Computed values

r²SCAN run on H_i near the a-Al2O3/a-In3GaZn2O8 interface, 3.3 Å deep in the amorphous In3GaZn2O8 measured from interface #2, number of bonds: 1 to O for charge +1 e, 1 to In and 1 to Zn for charge -1 e (remark: one site in one model; shallow levels aren't counted) finished: equilibrium charge state over the entire bandgap of amorphous In3GaZn2O8 = 1 e
HSE06 run on O vacancy with added H near the amorphous HfO2/amorphous In3GaZn2O8 interface, d_int = 0.5 Å (in a-In3GaZn2O8, from interface #2) (remark: one site in one model; shallow levels aren't counted; the passivant doesn't stay bonded at the defect; includes a wider rearrangement of the stack) finished: equilibrium charge state over the entire bandgap of amorphous In3GaZn2O8 = 3 e